Simulation summary

We ran PBEsol + non-self-consistent spin-orbit coupling on rescaled r²SCAN geometries on a freestanding [110]-oriented nanowire, 0.48 nm in diameter, of cubic RuSi (Pm-3m) (6 atoms per repeat, as Ru3Si3, 300 K, current along the wire) (remark: not checked against measurements) and found that its ballistic conductance for a Fermi level shift of -0.2 eV is 2.65 G₀, its ballistic conductance for a Fermi level shift of -0.1 eV is 1.81 G₀, its ballistic conductance for a Fermi level shift of +0.1 eV is 1.00 G₀ and its ballistic conductance for a Fermi level shift of +0.2 eV is 1.34 G₀.
We ran HSE06-D3(BJ)//r²SCAN+rVV10 on MoCl5 adsorbed on amorphous Ta2O5 surface with an OH density of 4.7 nm⁻² (1.27 nm² cell) (remark: not checked against measurements; includes a surface proton's move; one patch of a glass that a learned potential made; the slab has a lower form) and found that its adsorption energy for molecular (undissociated) adsorption, negative if favourable is -2.78 eV.
We ran r²SCAN+rVV10 on TiO2 in the rutile structure with Ce occupying 4 of the Ti sites in 8 formula units (one quasi-random cell, stress-free, space group P1) (remark: not checked against measurements; the rutile cell is partly reconstructed) and found that its effective coordination number of Ce is 6.2, its maximum Ce displacement from the ideal position is 0.62 Å and its maximum O displacement from the ideal position is 0.92 Å.
When pseudomorphic Fe/Ag(100) is calculated with r²SCAN+rVV10, the pseudomorphic strain of the layer relative to its own body-centred cubic (100) plane (positive when stretched) is 1.0 %.